WMoS3Te [P3m1], Cl substituting for S (site 1 of 3), 1 in 12; rev-vdW-DF2; substitution energy: 1.56 eV
willemite-II Si3N4 [I-43d], O substitutional on N (O_{N}), 1 out of 16; GGA-PBEsol; substitution energy: 0.81 eV
HgSiN2 [R3m], Ga substituting for Si, 1 in 7; SCAN (remark: doubtful: it includes the strain energy of another functional's geometry); substitution energy: 0.63 eV
Sn2CGe [Cm], Ga substitutional on Sn (Ga_{Sn}) (next to 1 C), 1 out of 18; SevenNet-l3i5 (machine-learned potential); substitution energy: -0.48 eV
Fe7Co [Im-3m], Mn substitutional on Co (Mn_{Co}), 1 out of 4; GGA-PBEsol; substitution energy: 0.36 eV
Ga2PAs [C2], C substitutional on P (C_{P}) (site 3 of 3), 1 out of 9; LDA (remark: doubtful: it includes the strain energy of another functional's geometry); substitution energy: 2.68 eV
HgZnS2 [Cm], Br substitutional on S (Br_{S}) (site 3 of 6), 1 out of 18; TPSS (remark: doubtful: it includes the strain energy of another functional's geometry); substitution energy: 0.52 eV
InGaZnO4 [R3m], N substitutional on O (N_{O}) (next to 3 In and 1 Zn), 1 out of 16; r²SCAN+D3(BJ)-ATM; substitution energy: 5.15 eV
Ge5Si7 [P1], Sb substituting for Ge (site 5 of 5), 1 in 10; GGA-PBEsol (remark: doubtful); substitution energy: 0.86 eV
Mo4SeTe7 [P3m1], W substitutional on Mo (W_{Mo}) (site 4 of 4), 1 out of 12; WC (remark: doubtful: it includes the strain energy of another functional's geometry); substitution energy: 0.67 eV
SrH4O3 [Pmc2_1], Y substitutional on Sr (Y_{Sr}), 1 out of 4; PBE+D3(BJ); substitution energy: 1.24 eV
TaSi2 [P3112], Sb substituting for Si, 1 in 18; MACE-MPA-0 (machine-learned potential); substitution energy: 2.02 eV
CdSn2O3 [C2/m], F substitutional on O (F_{O}) (next to 1 Cd and 3 Sn), 1 out of 18; PBE+D3(BJ); substitution energy: -0.14 eV
Hg2STe [P3m1], Ag substituting for Hg (next to 1 S and 3 Te), 1 in 18; GGA-PBEsol; substitution energy: 0.29 eV
SnPt3S6Se2 [P3m1], Sb substituting for Se (site 2 of 2), 1 in 6; PET-OMat-S+D3(BJ) (machine-learned potential); substitution energy: 0.47 eV
Ga3AlP2As2 [P1], Pb substituting for Al, 1 in 4; GGA-PBE; substitution energy: 2.34 eV
famatinite-type Cu3SbSe4, Pd substitutional on Cu (Pd_{Cu}) (site 1 of 2), 1 out of 12; GGA-PBEsol; substitution energy: 0.32 eV
spinel Ge3N4, O substitutional on N (O_{N}), 1 out of 16; LDA; substitution energy: -0.97 eV
Ge2PBr, Te substituting for Br in a sheet, 1 in 8; PET-OMat-S (machine-learned potential); substitution energy: 0.92 eV
W4S7Se [P3m1], I substituting for S (site 1 of 7), 1 in 28; PBE+D3(BJ); substitution energy: 2.37 eV
CaCl2-type GeO2, F substitutional on O (F_{O}), (100)-oriented, in-plane biaxial strain of -1%, 1 of 16 sites doped; PBEsol+D3(BJ) (remark: doubtful: it includes the strain energy of another functional's geometry); substitution energy: 1.38 eV
TiCoGa5 [P4/mmm], W substituting for Ti, 1 in 4; SevenNet-l3i5 (machine-learned potential); substitution energy: 2.30 eV
Ti2SiGe [Pmmm], Ga substitutional on Ge (Ga_{Ge}), (100) biaxial strain ε_∥ = -1.2% (ordered-cell indexing), 1 of 8 sublattice sites; LDA (remark: doubtful: it includes the strain energy of another functional's geometry); substitution energy: 0.17 eV
Mg6AlSn [P-6m2], In substituting for Mg (site 2 of 2), 1 in 18; GGA-PBEsol (remark: doubtful: it includes the strain energy of another functional's geometry); substitution energy: 0.03 eV
W4Se5Te3 [P3m1], As substitutional on Te (As_{Te}) (site 2 of 3), 1 out of 9; PBE+D3(BJ); substitution energy: 0.63 eV
TeSe5 [C2], P substituting for Te, under +1.5% of biaxial strain in the (010) plane (on the ordered crystal's own axes), 1 in 6; TPSS (remark: doubtful: it includes the strain energy of another functional's geometry); substitution energy: 0.57 eV
Mo2SeTe3 [P3m1], P substitutional on Te (P_{Te}) (site 3 of 3), 1 out of 12; LDA (remark: doubtful: it includes the strain energy of another functional's geometry); substitution energy: 0.28 eV
PbSiC2 [P-4m2], Sb substitutional on Pb (Sb_{Pb}), 1 out of 8; GGA-PBEsol; substitution energy: -0.03 eV
Hg2AsI [R3m], Te substitutional on I (Te_{I}), 1 out of 7; PET-MAD-S 1.6 (machine-learned potential); substitution energy: 0.20 eV
KCu4S3 [P4/mmm], P substituting for S (8-fold site), 1 in 12; rSCAN (remark: doubtful: it includes the strain energy of another functional's geometry); substitution energy: 0.04 eV
B2 NiGa [Pm-3m], Mn substitutional on Ni (Mn_{Ni}), 1 out of 16; GGA-PBE; substitution energy: 0.66 eV
MgCdZn4O6 [P1], Ga substitutional on Zn (Ga_{Zn}) (site 4 of 4), 1 out of 8; GGA-PBE (remark: doubtful: it includes the strain energy of another functional's geometry); substitution energy: -0.24 eV